## Ba3In2Sb4 (space group C2/m)
SevenNet-0 (machine-learned potential) results
bulk modulus: 23 GPa

## CuAgBr2 (space group No. 160)
PBE results
bulk modulus: 33 GPa

## ordered CaSnSi0.5Ge0.5O5 (space group No. 5)
rigid-ion Morse (force field) results
bulk modulus: 115 GPa

## Sn3Se5S (space group No. 146)
PET-OMAD-S+D3(BJ) (machine-learned potential) results
bulk modulus: 47 GPa

## CuLiAg2Lu4S8 (space group No. 8)
PET-OMAD-S (machine-learned potential) results
bulk modulus: 67 GPa

## SnTiF8 (space group No. 65)
PBE+D3(BJ) results
bulk modulus: 48 GPa

## L12 PdAu3 (space group Pm-3m)
r2SCAN results
bulk modulus: 161 GPa

## Bi4Te2Se (space group R-3m)
SevenNet-0 (machine-learned potential) results
bulk modulus: 25 GPa

## ordered Hf0.5Zr0.5TiN2O (space group No. 1)
SevenNet-l3i5 (machine-learned potential) results
bulk modulus: 201 GPa

## SnCaTe2 (space group No. 123)
LDA results
bulk modulus: 49 GPa

## ZrMoN2 (space group P-6m2)
PBE results
bulk modulus: 240 GPa

## Zn6Sr3Sb2As4 (space group No. 12)
PET-OMAD-S (machine-learned potential) results
bulk modulus: 54 GPa